First-principles data

calcium tungsten oxide CaWO4 [I4_1/amd, #141], N_{O} defect, substituted fraction x = 1/24 by r2SCAN+rVV10 -> total magnetization of the cell 1 μB
Ag2ZnSiS4 [Pc], As substituting for S (site 2 of 4), 1 in 16 by OFR2 -> total magnetization of the cell 0.996 μB, maximum atom-resolved spin moment 0.241 μB
NiTeO [P4/nmm, #129], Cu_{Ni} defect, substituted fraction x = 1/8 by DFT-PBEsol (remark: doubtful) -> total magnetization of the cell 0.513 μB
LaNiBi [F-43m], neutral Bi vacancy, 24-atom cell by DFT-r2SCAN (remark: doubtful) -> total magnetization of the cell 0.918 μB
Co2P2O7 [P2_1/c, #14], V_{O}[0] defect (site 3 of 4), calculated in a cell of 44 atoms by r2SCAN+rVV10 (remark: not the ground state) -> total magnetization of the cell 24 μB, maximum atom-resolved spin moment 2.676 μB
MoIr2Co intermetallic [Amm2, #38], V_{Ir}[0] defect (site 2 of 3), calculated in a cell of 32 atoms by DFT-r2SCAN (remark: doubtful) -> total magnetization of the cell 10.16 μB
Zn5MgSSe5 [Cm, #8], V_{Zn}[0] defect (site 1 of 5), calculated in a cell of 36 atoms by r2SCAN+D3(BJ) (remark: doubtful: the moment doesn't fit the electron count, so bands are partly filled on this k-mesh) -> total magnetization of the cell 0.979 μB, maximum atom-resolved spin moment 0.141 μB
cesium magnesium hydride CsMgH3 [R-3m, #166], O_{H} defect (site 1 of 2), 11.1% O-doped by DFT-PBEsol -> total magnetization of the cell 0.964 μB, maximum atom-resolved spin moment 0.220 μB
PdSe6Br2 [P-1, #2], V_{Br}[0] defect, calculated in a cell of 27 atoms by r2SCAN+D3(BJ)-ATM -> total magnetization of the cell 1 μB, maximum atom-resolved spin moment 0.486 μB
21R-SiC, Se_{Si} defect (site 1 of 7), 14.3% Se-doped by DFT-PBEsol (remark: doubtful: the cell isn't fully relaxed) -> total magnetization of the cell 0.151 μB, maximum atom-resolved spin moment 0.074 μB
Li2MgCoF6 [R3], neutral Li vacancy (3-fold site), 40-atom cell by LDA+U -> total magnetization of the cell 13 μB, maximum atom-resolved spin moment 2.914 μB
NaAgV2O4F4 [P2/c], neutral Ag vacancy, 48-atom cell by DFT (LDA) (remark: doubtful) -> total magnetization of the cell 0.111 μB, maximum atom-resolved spin moment 0.078 μB